Calculated properties

initially bare Au(100), after adsorbing 5.9 F per nm², 1.34 nm² cell by r²SCAN+rVV10 (remark: from a provisional projection) => average back-bond ICOHP to Au before surface modification (bonds that stay intact, surface Au that receives 1 added F) -0.71 eV, mean ICOHP of the intact Au–Au back bonds after modification, for surface Au bonded to 1 added F -0.67 eV